formula & space group & system & functional & remark & result \\
\hline
decomposition of SiHCl3* to SiHCl2* + Cl* over silicon-terminated TaSi2(10-12) with preadsorbed fluorine (15.7 atoms/nm²) & - & in-plane cell area 1.53 nm² & harmonic transition-state theory on optB88-vdW//rev-vdW-DF2 & the same calculation in rev-vdW-DF2 missed its lab check on clean surfaces' barriers; the surface itself rearranges; the layer rearranges into a lower form than its reference; the layer has a lower arrangement that the search missed; counts from the reactant's rearranged layer; the top may be too high, as its layer is in a higher form than the reactant's; the search may have missed a lower arrangement of the layer; may include a further rebuilding of the surface; further bonds break past the saddle & log₁₀ of the forward rate constant kf (s⁻¹) at 200 °C -14.9; log₁₀ of the forward rate constant kf (s⁻¹) at 300 °C -10.1; log₁₀ of the forward rate constant kf (s⁻¹) at 400 °C -6.8 \\
4H-SiC(11-20), originally bare, with an adsorbed HCl density of 14.9 nm⁻² & - & removal of one surface atom as CCl4(g), surface area of 1.07 nm² per cell & RPBE//r2SCAN+rVV10 & not checked against measurements; a rebuilt layer, which a real surface needn't reach; an upper bound & energy cost of removal at the easiest site found, with any ligands abstracted from the surface 5.58 eV \\
amorphous oxide of In and Ga in the atomic ratio 1:1 & - & O atom (of those within 4 Å) whose 1s level changes most at interstitial H (charge -1) & LAK ΔSCF on r2SCAN geometries & not checked against measurements; a learned potential made the glass; some sites include a lasting rearrangement of the glass; most sites probably have a lower form & 1σ of the O 1s CLS (N = 32 sites) 0.39 eV \\
bare W(110) & - & reaction NMe2* → MeN=CH2* + H* (ligand's decomposition on a metal; following HNMe2 → NMe2* + H), 1.13 nm² cell & transition-state theory on rev-vdW-DF2//r2SCAN+rVV10 & - & base-10 logarithm of the barrier-crossing rate constant in s⁻¹ at 100 °C 7.7; base-10 logarithm of the barrier-crossing rate constant in s⁻¹ at 200 °C 8.8; base-10 logarithm of the barrier-crossing rate constant in s⁻¹ at 300 °C 9.5; base-10 logarithm of the barrier-crossing rate constant in s⁻¹ at 400 °C 10.0 \\
amorphous oxide of In and Zn in the atomic ratio 2:1 & - & In atom (bonded to 6 O at 2.16 to 2.33 Å), quenched structure 4, no defects & r²SCAN & such values missed their lab check, which had only other elements; a learned potential made the glass & QCC C_Q for In-115 -71 MHz; η (EFG) 0.69 \\
bare Cu(111) & - & O atom (in CO; bonded to C; one of 2 alike) of the adsorbed product of the step Co(C5H5)(CO)* → Co(C5H5)* + CO* (earlier: CoCp(CO)2 dissociates at its bond to CO), coverage 1.14 per nm² & PBEsol ΔSCF on r2SCAN+rVV10 geometries & its lab check passed, but had no case like this; may be in another magnetic state; the product may have lower forms & O 1s binding energy (referenced to the Fermi level, calibrated to one measured line) 531.44 eV \\
gas-phase TS for protolytic formation of SiCl2(NH2)2 from SiHCl2NH2 and NH3 with release of H2 & - & via the spin-singlet route & ωB97X-D3(BJ) & - & imaginary frequency magnitude 1483 1/cm; additional inter-reactant Si–H bond distance 1.86 angstrom; Mayer bond order of the additional Si–H bond between the two reactants 0.19; Hirshfeld fragment charge (first reactant) -0.18 e \\
trigonal tantalum heminitride & P-31m, trigonal & solute Cd atoms, element-rich limits at μi = μi(pure element) or where a vacancy formation energy reaches zero, other compounds neglected & r²SCAN & not checked against measurements & Q_int (equilibrium, Ta-rich, from the most stable site) 7.02 eV; Q_int (equilibrium, N-rich, from the most stable site) 8.57 eV \\
a-SiOₓ (x = 1.75, Si40O70 model) & - & reaction Si-Si + HBr → Si-Br + H-Si of one molecule with one Si-Si bond, at one 2.3 Å bond picked for a low product, with the attacked Si bonded to 3 O and 1 Si, and the leaving Si to 3 O and 1 Si at angles of 110°, 110° and 111° to the bond, in the product & r2SCAN+rVV10 & the glass is a bond-switching model & QTAIM charge of the attacked Si center 3.16 e; leaving Si Bader charge 3.13 e; net atomic charge of the molecule's Br from Bader analysis -0.68 e; atoms-in-molecules (AIM) net charge of the transferred hydrogen -0.67 e \\
ordered Hf0.5Zr0.5O2 & Pc, monoclinic & gallium–tungsten complex (Ga_Hf–W_Hf), polar orthorhombic phase, Hf and Zr in alternate (001) planes, charge -1, spin 1, about C1 symmetry, nucleus: Zr with 7 O at 2.08 to 2.29 Å, 3.38 Å from the atom with the most spin & r2SCAN on HSE06 geometries & hardly checked against measurements for such a metal; the isotropic part lacks core polarization; in a test radical the isotropic part was over 25% off the all-electron value & ⁹¹Zr anisotropic hyperfine coupling constant b (A∥ = a + 2b) -0.48 MHz \\
orthorhombic dinickel silicide & Pnma, orthorhombic & tantalum substituting for nickel, most stable of the symmetry-inequivalent sites & PBEsol on r2SCAN geometries & not checked against measurements & Ta impurity formation energy, referenced to bulk Ta and bulk Ni 1.29 eV \\
aqueous-phase [Hg(NH2OH)(OH)(H2O)]+ & - & T-shaped, singlet, ligand bound by 1 amine N, protonated at O on N; ligand, in any protonation state: hydroxylamine & ωB97M-V/SMD//B3LYP-D4 with 12 explicit outer waters & - & combined IAO charge of all outer-sphere H2O molecules 0.26 e \\